First-principles data

Pb<sub>7</sub>GeO<sub>8</sub> (space group Cm), on the lattice of Sn7GeO8
functional: LDA
average electron effective mass: 0.37 mₑ

SrCaPt3O8 (space group R3m)
functional: revPBE
average electron effective mass: 1.72 mₑ

ZrSiC<sub>2</sub> (space group P3m1)
functional: PBE
remark: doubtful
average electron effective mass: 0.96 mₑ

MnBi2Se2Te2, sheet
functional: PBE
average electron effective mass: 0.11 mₑ

La<sub>2</sub>PbS<sub>4</sub> (space group I-42d), -2.4% biaxial strain in the (110) plane
functional: PBE
remark: doubtful: the k-points may have missed a band edge, or a crossing of bands
average electron effective mass: 1.19 mₑ

Si2GeO6 (space group C222), at 20 GPa
functional: PBE+D2
average electron effective mass: 0.54 mₑ

Sn3GeSi2N8 (space group Pm), -0.75% biaxial strain in the (100) plane
functional: PBEsol
average electron effective mass: 0.25 mₑ

ordered Cd<sub>0.75</sub>Zn<sub>0.25</sub>Se (space group P3m1), +4.5% shear strain between [11-20] and [1-100]
functional: WC
average electron effective mass: 0.07 mₑ

Ba<sub>2</sub>LaNbO<sub>6</sub> (space group C2/m), -2% biaxial strain in the (100) plane
functional: PW91
average electron effective mass: 0.75 mₑ

ZnSnO<sub>3</sub> (space group R3c), +2% biaxial strain in the (0001) plane
functional: PBE
average electron effective mass: 0.16 mₑ

Ba<sub>2</sub>CaSn<sub>3</sub>O<sub>9</sub> (space group P4/mmm)
functional: LDA
remark: doubtful: the gap is so narrow that the bands may be inverted
average electron effective mass: 0.12 mₑ

rock-salt LiBr, at 1.5 GPa
functional: PBE+D3(BJ)
average electron effective mass: 0.35 mₑ

ordered Sn<sub>0.25</sub>Si<sub>0.75</sub>O<sub>2</sub> (space group Immm)
functional: PBE+D3
average electron effective mass: 0.35 mₑ

HfGeO4 (space group I-4m2)
functional: RPBE+U
average electron effective mass: 0.53 mₑ

NaLaHf<sub>2</sub>O<sub>6</sub> (space group P4/mmm)
functional: optB88-vdW
average electron effective mass: 1.43 mₑ

ScAl<sub>5</sub>N<sub>6</sub> (space group P3m1)
functional: LDA
average electron effective mass: 0.97 mₑ

KLiNb<sub>2</sub>O<sub>6</sub> (space group R3m), -1.6% biaxial strain in the (0001) plane
functional: PBEsol
average electron effective mass: 1.93 mₑ

MoSSe, 2D sheet, +3% biaxial strain in its plane
functional: PBEsol
average electron effective mass: 0.42 mₑ

Cd<sub>4</sub>SnSiO<sub>8</sub> (space group P2/m)
functional: PBE
average electron effective mass: 0.15 mₑ

Ge3Si3N8 (space group Pm)
functional: mBJ
average electron effective mass: 0.40 mₑ

lonsdaleite (C) (space group P6<sub>3</sub>/mmc), +1.6% biaxial strain in the (0001) plane, other dimensions held
functional: PBE
average electron effective mass: 0.39 mₑ
lab value: unstrained C (diamond, Fd-3m): electron mass 0.386 m_e (single crystal, conductivity, time-resolved cyclotron resonance)

Se<sub>3</sub>Cl<sub>2</sub> (space group P2<sub>1</sub>/c), +2.4% uniaxial strain along [100]
functional: r²SCAN+D3(BJ)
average electron effective mass: 0.99 mₑ

GeSi<sub>2</sub>N<sub>4</sub> (space group P2<sub>1</sub>/m), -1% biaxial strain in the (001) plane
functional: GFN1-xTB (tight binding)
average electron effective mass: 0.93 mₑ

ordered Ge<sub>0.2</sub>Si<sub>0.8</sub> (space group Imma), on the lattice of SnSi4
functional: PBE
remark: doubtful
average electron effective mass: 0.28 mₑ